PBE run on MgZn3O4 in Pm-3m finished: highest zone-centre vibration of the computed cell = 455.8 cm⁻¹, energy of mixing from MgO and ZnO in the Fm-3m structure = -4.057 meV/atom
r2SCAN run on γ-YDS(010) surface, film thickness 10.8 Å finished: theoretical band gap = 4.77 eV
MACE-MPA-0 (machine-learned potential) run on CsTlBi2O4 in #5 finished: volume = 26.6 Å³/atom
r2SCAN+rVV10 run on CaCdC2O6 in #148 finished: hole mass (harmonic mean over directions) = 2.005 m_e
PBEsol+D3(BJ) run on As2Sb2SeTe5 in Pm, sheet, 1 layer finished: cleavage energy = 0.84 J/m2
SevenNet-0 (machine-learned potential) run on anatase titania(100) surface, film thickness 7.5 Å finished: surface energy = 0.50 J/m2 [observed: TiO2 (anatase, I41/amd): mean surface energy = 0.7 J/m²]
LDA run on PdNiAl3(11-20) surface in #156, film thickness 6.1 Å finished: surface energy = 1.75 J/m2
PBE run on B2 ScRu in Pm-3m, (110) surface, 11.3 Å film finished: mean distance to the nearest neighbour = 2.739 Å, distance between the film's outermost nuclei = 8.998 Å, shortest distance between two atoms = 2.725 Å
r2SCAN run on Cs2MnH5F in #107 (remark: doubtful: it includes the strain energy of another functional's geometry) finished: energy of mixing from Cs2MnF6 and Cs2MnH6 in the Fm-3m structure = -13.73 meV/atom
PBEsol run on rocksalt lithium chloride in #225 finished: lattice constant a = 5.063 Å, density = 2.169 g/cm³, mean distance to the nearest neighbour = 2.532 Å, mean distance from Cl to its 6 nearest neighbours = 2.532 Å [observed: a = 5.13 Å (rock-salt (B1), 298 K), density = 2.068 g/cm³ (single crystal, 295 K)]
PBE run on germanium(II) sulfide(11-20) surface in #160, film thickness 3.8 Å (remark: doubtful: the cells may differ in a second way, such as a distortion that only some of them made, so their differences needn't come from the stated change) finished: theoretical band gap = 1.21 eV [observed: bulk GeS (phase not stated): band gap = 1.65 eV (direct)]
PBE run on In2GaAlP4(010) surface in #8, film thickness 8.0 Å (remark: doubtful: it includes the strain energy of another functional's geometry) finished: surface energy = 0.59 J/m2
LDA run on MoSeTe in #31, nanosheet, 2-layer slab (remark: doubtful) finished: ionization potential = 5.13 eV
PBE run on CdNiSe2 in #160 finished: lowest optical phonon at the zone centre (negative if imaginary) = 38.39 cm⁻¹
PBE run on 1T-platinum(IV) selenide, nanosheet, 2-layer slab finished: ionization potential = 4.80 eV
PBEsol run on TiNiSi4(11-20) surface in #166, film thickness 3.6 Å finished: mean distance to the nearest neighbour = 2.299 Å, distance between the film's outermost nuclei = 2.110 Å, shortest distance between two atoms = 2.235 Å